DFT results

1. amorphous phase of In-Ga-Zn-O with 10:1:1 cation stoichiometry, In atom (bonded to 6 O; to 5 O without the defect; 3.55 Å from the defect) at interstitial H (charge -1; as a hydroxyl; nearest metals In at 2.6 Å, Zn at 2.6 Å, In at 2.7 Å, In at 2.8 Å and Zn at 2.9 Å): r2SCAN meta-GGA (remark: not checked against measurements; a learned potential made the glass; it may ionize in a larger cell; metals trap two of the electrons, and in HSE06 such forms are almost never as stable as charge +1; without the cell's charged background, about 0.2 eV higher per unit of positive charge; with the core hole its sign may differ) ΔEB(In 1s, initial state) with respect to the pristine-film In average 0.41 eV, initial-state In 1s core-level shift (CLS) from the same atom's binding energy in the pristine structure 0.03 eV
2. free-standing SnO2(101) thin film (rutile, P42/mnm, 6 cation layers), adsorbate: O as peroxide, atoms added per face per cell: 1, cell area: 27 Å²: LDA on r2SCAN+rVV10 geometries (remark: not checked against measurements) γ_surf (mean of both faces, relative to the crystal and free O2 at 0 K) 2.04 J m⁻², ΔE vs. bulk rutile (P42/mnm) + free O2 at 0 K 576.4 meV per cation, adsorption energy per O atom as peroxide, relative to the bare film and O2 (negative if favorable) 0.403 eV, absolute value of the vacuum-level discontinuity across the film 0.00 eV
3. gas-phase dissociative ionization e⁻ + MoO2Cl(NMe2) → MoO2(NMe2)⁺ + Cl + 2 e⁻: r2SCAN-D4//ωB97X-D3(BJ) (remark: not checked against measurements) reaction threshold energy from thermochemistry at 0 K 12.33 eV
4. Co(CO)3(NO) adsorbed on a bare TiSi2 (C54) (001) slab, coverage 0.64 per nm², reacted: split into CoC3O3 (on Si and Ti), N (on Si and Ti) and O (on Si and Ti), 1 Co-N and 1 N-O bonds opened: optB88-vdW (remark: not checked against measurements; the thin slab distorts; the surface is metastable, as it has a lower form; other products may be lower) reaction energy for chemisorption from the gas, with reaction at the surface (negative = exothermic) -7.78 eV
5. otherwise H-terminated Si(001)-(2×1), reaction Ge2H6(g) → Ge2H5* + H* (dissociative adsorption) at neighbouring atoms of two dimers in one row (bare Si and bare Si), cell cross-section 2.36 nm² parallel to the surface: r2SCAN+rVV10 zero-point correction to E_ads before reaction 0.01 eV, zero-point vibrational contribution to the energy of reaction, with the separated reactants as the zero of energy and the product as the final state 0.04 eV
6. a-SiO2 (1 OH per 6 Si, Si36O75H6 supercell), reaction Si-O + H2O → Si-OH + H-O of one molecule with one Si-O bond, attack at the Si of one SiO4 unit, 1.62 Å bond picked for low final-state energy, leaving O shared by 2 Si with a bridging angle of 152°: r2SCAN on r2SCAN+rVV10 geometries (remark: not checked against measurements; the glass is a bond-switching model) pre-reaction complex (PRC) formation energy from the free gas molecule and the empty glass host -0.61 eV
7. gaseous ClO3F⁻, doublet, anion of: fluorotrioxochlorine: ωB97X-D3(BJ) zero-point energy 0.338 eV, lowest harmonic vibrational frequency 117 cm-1, highest harmonic vibrational frequency 1130 cm-1
8. amorphous Ga-Zn oxide (Ga:Zn = 1:2), O atom (bonded to 2 Ga and 1 Zn; 2.74 Å from the defect) at interstitial H (charge -1; as H on metal; nearest metals Zn at 1.6 Å, Zn at 1.8 Å, Zn at 2.8 Å, Zn at 3.2 Å and Ga at 3.3 Å): r2SCAN meta-GGA (remark: such values missed their lab check; a learned potential made the glass; usually not the lowest form at this charge; includes a lasting rearrangement of the glass) C_Q(¹⁷O) 4.93 MHz, electric field gradient asymmetry parameter 0.69